[r²SCAN ΔSCF] amorphous phase of In-Ga-Zn-O with 1:3:2 cation stoichiometry, O atom (of a hydroxyl; neighbours Zn at 2.07 Å (which has 4 O), In at 2.12 Å (5 O); H at 0.974 Å; 0.97 Å from the defect) at interstitial H (charge +1; as a hydroxyl; nearest metals Zn at 2.4 Å, Zn at 2.5 Å, In at 2.6 Å, Ga at 2.6 Å and In at 2.7 Å) (remark: a learned potential made the glass; without the cell's charged background, about 0.2 eV higher per unit of positive charge): core-level O 1s binding-energy shift (relative to its element's mean in the defect-free film) = 0.85 eV
[PBEsol ΔSCF on r²SCAN+rVV10 geometries] SiO2(101) (α-cristobalite, single SiOH: 4.9 nm⁻²), O atom (in Cl3H2HfO3Si; bonded to Si and Hf) of the adsorbed product of the step Hf-O-H* + SiCl4 → Hf-O-SiCl3* + HCl (earlier: HfCl4 binds at O-H and loses Cl as HCl, then H2O replaces the grafted group's Cl with OH, releasing HCl (three times)), surface coverage 0.61 nm⁻² (remark: not checked against measurements; the product may have lower forms): core-level O 1s binding-energy shift (relative to O bonded to 2 H in gaseous H2O) = -2.54 eV
[LAK ΔSCF on r²SCAN geometries] amorphous InGaZnO4, O atom (of a hydroxyl; neighbours In at 2.09 Å (which has 5 O), Zn at 2.09 Å (4 O), In at 2.27 Å (6 O); H at 1.001 Å; 1.0 Å from the defect) at interstitial H (charge +1; as a hydroxyl; nearest metals In at 2.4 Å, In at 2.7 Å, Zn at 2.8 Å, Ga at 2.8 Å and In at 2.9 Å) (remark: a learned potential made the glass; without the cell's charged background, about 0.2 eV higher per unit of positive charge): core-level O 1s binding-energy shift (relative to its element's mean in the defect-free film) = 1.54 eV
[HSE06 ΔSCF on r²SCAN geometries] tetragonal germanium oxide, H–Al complex (H(i)–Al(Ge)), charge 0, atom: O with 1 H at 0.99 Å, 1 Al at 1.99 Å and 2 Ge at 1.99 to 2.03 Å, 1.0 Å from the defect (remark: such values missed their lab check): core-level O 1s binding-energy shift (relative to the perfect crystal) = 1.75 eV
[r²SCAN ΔSCF] amorphous In-Ga-Zn oxide (In:Ga:Zn = 4:2:3), O atom (neighbours Ga at 1.84 Å (which has 3 O), Zn at 1.90 Å (4 O), In at 2.14 Å (5 O); 2.23 Å from the defect) at an O vacancy holding two H (charge 0; as two H on metals; the missing O was bonded to 2 In and 2 Ga; nearest metals Ga at 1.7 Å, Ga at 2.2 Å, In at 2.4 Å, In at 2.4 Å and Zn at 3.6 Å) (remark: not checked against measurements; a learned potential made the glass): core-level O 1s binding-energy shift (relative to its element's mean in the defect-free film) = 0.05 eV
[r²SCAN ΔSCF] amorphous phase of In-Ga-Zn-O with 2:1:2 cation stoichiometry, O atom (neighbours Zn at 1.97 Å (which has 4 O), Zn at 2.03 Å (4 O), In at 2.20 Å (5 O), In at 2.23 Å (6 O); 2.71 Å from the defect) at interstitial H (charge -1; as H on metal; nearest metals In at 1.9 Å, In at 2.0 Å, Zn at 3.1 Å, Zn at 3.3 Å and Zn at 3.5 Å) (remark: not checked against measurements; a learned potential made the glass; usually not the lowest form at this charge; includes a lasting rearrangement of the glass; without the cell's charged background, about 0.2 eV higher per unit of positive charge): core-level O 1s binding-energy shift (relative to its element's mean in the defect-free film) = -0.36 eV
[r²SCAN ΔSCF] glassy In2O3, O atom (of a hydroxyl; neighbours In at 2.23 Å (which has 6 O), In at 2.28 Å (6 O), In at 2.29 Å (6 O); H at 0.986 Å; 0.99 Å from the defect) at interstitial H (charge +1; as a hydroxyl; nearest metals In at 2.9 Å, In at 2.9 Å, In at 2.9 Å, In at 3.1 Å and In at 3.1 Å) (remark: a learned potential made the glass; without the cell's charged background, about 0.2 eV higher per unit of positive charge): core-level O 1s binding-energy shift (relative to its element's mean in the defect-free film) = 1.87 eV
[RPBE ΔSCF on r²SCAN+rVV10 geometries] bare Ru(0001), O atom (bonded to C) of intact adsorbed CO, coverage 0.99 per nm² (remark: not checked against measurements): core-level O 1s binding-energy shift (relative to O bonded to C in gaseous CO, after adding the adsorbate-free surface's work function) = -5.99 eV
[r²SCAN ΔSCF] amorphous GaZnO_x (Ga/Zn = 1/5), O atom (neighbours Zn at 1.93 Å (which has 4 O), Zn at 1.95 Å (3 O), Ga at 1.96 Å (4 O), Zn at 1.97 Å (4 O); 2.86 Å from the defect) at an O vacancy (charge +2; the missing O was bonded to 4 Zn; nearest metals Zn at 2.4 Å, Zn at 2.5 Å, Zn at 2.5 Å, Zn at 2.7 Å and Zn at 3.6 Å) (remark: not checked against measurements; a learned potential made the glass; without the cell's charged background, about 0.2 eV higher per unit of positive charge): core-level O 1s binding-energy shift (relative to its element's mean in the defect-free film) = 1.04 eV
[PBEsol ΔSCF on r²SCAN geometries] hexagonal lanthanum(III) oxide (space group #164), H interstitial, charge +1, atom: O with 1 H at 0.98 Å and 6 La at 2.72 to 3.00 Å, 1.0 Å from the defect (remark: such values missed their lab check): core-level O 1s binding-energy shift (relative to the same site in the perfect crystal) = 2.67 eV, core-level O 1s binding-energy shift (relative to the mean over O's sites in the perfect crystal) = 2.41 eV
[PBEsol ΔSCF on r²SCAN geometries] monoclinic zirconium oxide (space group #14), substitutional Hg impurity at the Zr site, charge -2, atom: O with 2 Zr at 1.97 to 2.08 Å and 1 Hg at 2.22 Å, 2.2 Å from the defect (remark: such values missed their lab check): core-level O 1s binding-energy shift (relative to the same site in the perfect crystal) = -0.76 eV, core-level O 1s binding-energy shift (relative to the mean over O's sites in the perfect crystal) = -0.98 eV
[HSE06 ΔSCF] HfO2 on Si(110) with an interfacial SiO2 layer, O atom (bonded to 2 Si at 1.60 to 1.69 Å with an angle of 140°; 3.3 Å from the defect's centre; 0.7 Å into the amorphous SiO2 from the Si/SiO2 interface at the channel's upper face) at a Si dangling bond (backed by three Si, a centre of the Pb family) (charge -1; 0.4 Å into the Si from the Si/SiO2 interface at the channel's upper face) in a stack (remark: atoms' shifts narrowly missed their lab check; one small model of the interface): core-level O 1s binding-energy shift (relative to the same atom without the defect) = -0.48 eV
[PBEsol ΔSCF on r²SCAN geometries] β-Ga2O3 (space group C2/m), Si on Ga's site, charge +1, on the Ga site with 4 O at 1.84 to 1.87 Å, atom: O with 1 Si at 1.66 Å and 1 Ga at 2.07 Å, 1.7 Å from the defect (remark: such values missed their lab check): core-level O 1s binding-energy shift (relative to the same site in the perfect crystal) = 0.62 eV, core-level O 1s binding-energy shift (relative to the mean over O's sites in the perfect crystal) = 0.73 eV
[PBEsol ΔSCF on r²SCAN geometries] TiN(001)/a-HfO2/TiN(001) stack with 5.2 extra O atoms per nm², O atom (bonded to 1 H at 0.97 Å, 1 Ti at 2.00 Å and 1 Hf at 2.39 Å; bonded to the added H; 2.1 Å into the amorphous HfO2 from the electrode's outer plane) at interstitial H (2.4 Å into the amorphous HfO2 from the electrode's outer plane) in a stack (remark: atoms' shifts narrowly missed their lab check; one small model of the interface; the stack has a lower, rebuilt form; the shift's zero is unsure by a few tenths of an eV): core-level O 1s binding-energy shift (relative to the mean line 3 to 5.5 Å from the metal in the amorphous HfO2 without the defect) = 0.93 eV, initial-state part of the O 1s shift (relative to the mean line 3 to 5.5 Å from the metal in the amorphous HfO2 without the defect) = 0.77 eV, final-state (screening) part of the O 1s shift (relative to the mean line 3 to 5.5 Å from the metal in the amorphous HfO2 without the defect) = 0.16 eV
[PBEsol ΔSCF on HSE06 geometries] orthorhombic HfO2(100)/amorphous Al2O3 stack, O atom (bonded to 3 Al at 1.77 to 1.78 Å; 3.8 Å into the amorphous Al2O3 from the interface) in a stack (remark: atoms' shifts narrowly missed their lab check; one small model of the interface; the band offset between the layers probably has the wrong sign): core-level O 1s binding-energy shift (relative to the mean line inside the orthorhombic HfO2) = 1.27 eV, initial-state part of the O 1s shift (relative to the mean line inside the orthorhombic HfO2) = 0.07 eV, final-state (screening) part of the O 1s shift (relative to the mean line inside the orthorhombic HfO2) = 1.20 eV
[r²SCAN ΔSCF] amorphous phase of In-Ga-Zn-O with 5:1:6 cation stoichiometry, O atom (neighbours Zn at 1.99 Å (which has 4 O), Zn at 2.05 Å (4 O), In at 2.12 Å (5 O), In at 2.20 Å (6 O)), quenched structure 1, no defects (remark: not checked against measurements; a learned potential made the glass): core-level O 1s binding-energy shift (relative to its element's mean in the defect-free film) = 0.15 eV
[PBEsol ΔSCF on r²SCAN geometries] baddeleyite-type hafnium dioxide, substitutional Au impurity at the Hf site, charge -1, atom: O with 3 Hf at 2.04 to 2.16 Å, 3.0 Å from the defect (remark: such values missed their lab check): core-level O 1s binding-energy shift (relative to the same site in the perfect crystal) = -0.99 eV, core-level O 1s binding-energy shift (relative to the mean over O's sites in the perfect crystal) = -0.76 eV
[r²SCAN ΔSCF] MIM capacitor with TiN(001) electrodes, amorphous HfO2 and amorphous SiO2 dielectrics and 1.7 added O per nm², O atom (bonded to 3 Hf at 2.06 to 2.15 Å; 3.6 Å from the defect's centre; 4.5 Å into the amorphous HfO2 from the electrode's outer plane) at Ti on Hf's site (2.1 Å into the amorphous HfO2 from the electrode's outer plane) in a stack (remark: atoms' shifts narrowly missed their lab check; one small model of the interface; includes a wider rearrangement of the stack): core-level O 1s binding-energy shift (relative to the same atom without the defect) = 0.38 eV
[r²SCAN ΔSCF] amorphous phase of In-Ga-Zn-O with 3:1:2 cation stoichiometry, O atom (neighbours Ga at 1.87 Å (which has 5 O), Zn at 1.97 Å (4 O), In at 2.07 Å (6 O), Zn at 2.32 Å (4 O); 3.83 Å from the defect) at interstitial H (charge -1; as H on metal; nearest metals Zn at 1.7 Å, Zn at 1.7 Å, In at 3.0 Å, In at 3.2 Å and Ga at 3.3 Å) (remark: not checked against measurements; a learned potential made the glass; the structure isn't a minimum in HSE06; usually not the lowest form at this charge; includes a lasting rearrangement of the glass; without the cell's charged background, about 0.2 eV higher per unit of positive charge): core-level O 1s binding-energy shift (relative to its element's mean in the defect-free film) = 0.09 eV
[r²SCAN ΔSCF on r²SCAN+rVV10 geometries] bare Si(100), with buckled dimers (p(2×2)), O atom (in ClMoO2; bonded to Mo) of the adsorbed product of the step MoO2Cl2 → MoO2Cl* + Cl*, coverage 0.85 per nm² (remark: not checked against measurements; the product may have lower forms; less sure, as electrons probably drifted into a level that the hole pulls down): core-level O 1s binding-energy shift (relative to O bonded to Mo in gaseous MoO2Cl2) = -2.62 eV, final-state (screening) part of the O 1s shift (relative to O bonded to Mo in gaseous MoO2Cl2) = -2.37 eV
[r²SCAN ΔSCF] amorphous In-Ga-Zn oxide (In:Ga:Zn = 1:3:6), O atom (of those within 4 Å) whose 1s level changes most at an O vacancy holding one H (charge -1; with two electrons trapped on metals) (remark: not checked against measurements; a learned potential made the glass; without the cell's charged background, about 0.2 eV higher per unit of positive charge; some sites may ionize in a larger cell; some sites aren't minima in HSE06; some sites include a lasting rearrangement of the glass; most sites are probably less stable than at charge +1): core-level O 1s binding-energy shift (relative to its element's mean in the defect-free film, mean over 12 sites) = -0.43 eV, core-level O 1s binding-energy shift (relative to its element's mean in the defect-free film, lowest of 12 sites) = -1.07 eV, core-level O 1s binding-energy shift (relative to its element's mean in the defect-free film, highest of 12 sites) = 0.18 eV
[r²SCAN ΔSCF] amorphous InZnO_x (In/Zn = 1/3), O atom (neighbours Zn at 2.05 Å (which has 4 O), Zn at 2.05 Å (4 O), Zn at 2.13 Å (3 O), In at 2.16 Å (5 O); 1.91 Å from the defect) at an O vacancy (charge 0; the missing O was bonded to 1 In and 3 Zn; nearest metals Zn at 1.4 Å, Zn at 1.8 Å, In at 2.0 Å, Zn at 2.5 Å and Zn at 3.1 Å) (remark: not checked against measurements; a learned potential made the glass; the structure isn't a minimum in HSE06): core-level O 1s binding-energy shift (relative to its element's mean in the defect-free film) = -0.16 eV
[r²SCAN ΔSCF] amorphous GaZnO_x (Ga/Zn = 5/1), O atom (neighbours Ga at 1.91 Å (which has 5 O), Ga at 1.92 Å (5 O), Zn at 2.02 Å (5 O); 2.94 Å from the defect) at an O vacancy (charge 0; the missing O was bonded to 2 Ga and 2 Zn; nearest metals Ga at 1.5 Å, Ga at 1.7 Å, Zn at 2.5 Å, Zn at 2.6 Å and Ga at 3.3 Å) (remark: not checked against measurements; a learned potential made the glass): core-level O 1s binding-energy shift (relative to its element's mean in the defect-free film) = -0.52 eV
[r²SCAN ΔSCF] rhombohedral lanthanum aluminum oxide (space group #167), H–vacancy complex (H(i)–V(La)), charge -2, atom: O with 2 Al at 1.87 Å and 3 La at 2.54 to 2.66 Å, 2.7 Å from the defect (remark: such values missed their lab check): core-level O 1s binding-energy shift (relative to the perfect crystal) = -0.46 eV, initial-state part of the O 1s shift (relative to the perfect crystal) = -0.55 eV, final-state (screening) part of the O 1s shift (relative to the perfect crystal) = 0.09 eV
[PBEsol ΔSCF on r²SCAN+rVV10 geometries] clean Co(0001) surface, O atom (bonded to 3 Co of the surface; one of 2 alike) of reacted O2 (split into 2 × O (on Co)), surface coverage 1.19 nm⁻² (remark: not checked against measurements; other products may be lower): core-level O 1s binding-energy shift (relative to O bonded to 2 H in gaseous H2O, after adding the adsorbate-free surface's work function) = -5.07 eV
[HSE06 ΔSCF] SiO2 on Si(001) under 1.5% biaxial tension, O atom (bonded to 2 Si at 1.63 to 1.64 Å with an angle of 133°; 2.5 Å from the defect's centre; 2.8 Å into the amorphous SiO2 from the interface) at an O vacancy (charge 0; 2.6 Å into the amorphous SiO2 from the interface) in a stack (remark: atoms' shifts narrowly missed their lab check; one small model of the interface): core-level O 1s binding-energy shift (relative to the same atom without the defect) = -0.33 eV
[HSE06 ΔSCF on r²SCAN geometries] zinc(II) oxide (ZnO), native O interstitial, charge 0, atom: O with 1 O at 1.47 Å and 2 Zn at 1.94 Å, part of the defect (remark: such values missed their lab check): core-level O 1s binding-energy shift (relative to the perfect crystal) = 1.43 eV
[r²SCAN ΔSCF on r²SCAN+rVV10 geometries] hydroxyl-terminated α-Al2O3(0001) at a bridging OH coverage of 15.3 nm⁻², O atom (bonded to C and Hf; accepting an H bond from O; one of 4 alike) of intact adsorbed Hf(OEt)4, surface coverage 0.73 nm⁻² (remark: not checked against measurements): core-level O 1s binding-energy shift (relative to O bonded to C and Hf in gaseous Hf(OEt)4) = -0.77 eV, initial-state part of the O 1s shift (relative to O bonded to C and Hf in gaseous Hf(OEt)4) = 0.11 eV, final-state (screening) part of the O 1s shift (relative to O bonded to C and Hf in gaseous Hf(OEt)4) = -0.88 eV
[r²SCAN ΔSCF on HSE06 geometries] bilayer of a-HfO2 on top of a-In3GaZn2O8, O atom (bonded to 4 Hf at 2.03 to 2.32 Å; 2.5 Å from the defect's centre; 3.3 Å into the amorphous HfO2 from the interface) at an O vacancy (charge 0; 4.4 Å into the amorphous HfO2 from the interface) in a stack (remark: atoms' shifts narrowly missed their lab check; one small model of the interface): core-level O 1s binding-energy shift (relative to the same atom without the defect) = 0.06 eV
[HSE06 ΔSCF] monoclinic HfO2(001) on amorphous SiO2, O atom (bonded to 3 Si at 1.82 to 1.83 Å; 5.0 Å from the defect's centre; 3.3 Å into the amorphous SiO2 from the interface) at an O vacancy (charge +2; 0.5 Å into the monoclinic HfO2 from the interface) in a stack (remark: atoms' shifts narrowly missed their lab check; one small model of the interface; atoms move off their sites; includes this model's interface dipole; not converged with the cell's size): core-level O 1s binding-energy shift (relative to the mean line inside the monoclinic HfO2 without the defect) = 4.46 eV
[LAK ΔSCF on r²SCAN geometries] amorphous In-Zn oxide (In:Zn = 5:1), O atom (neighbours Zn at 2.00 Å (which has 4 O), In at 2.11 Å (5 O), In at 2.19 Å (5 O), In at 2.40 Å (6 O); 3.39 Å from the defect) at an O vacancy holding one H (charge +1; as H on metal; the missing O was bonded to 4 In and 1 Zn; nearest metals Zn at 1.9 Å, In at 2.4 Å, In at 2.6 Å, In at 2.8 Å and In at 2.8 Å) (remark: not checked against measurements; a learned potential made the glass; without the cell's charged background, about 0.2 eV higher per unit of positive charge): core-level O 1s binding-energy shift (relative to its element's mean in the defect-free film) = 0.28 eV
[PBEsol ΔSCF on r²SCAN+rVV10 geometries] bare SnO2 rutile (110) surface, O atom (in ClMoO2; bonded to Mo, and to Sn of the surface) of the adsorbed product of the step MoO2Cl2 → MoO2Cl* + Cl*, surface coverage 0.78 nm⁻² (remark: not checked against measurements; the product may have lower forms; less sure, as electrons probably drifted into a level that the hole pulls down): core-level O 1s binding-energy shift (relative to O bonded to Mo in gaseous MoO2Cl2) = -1.38 eV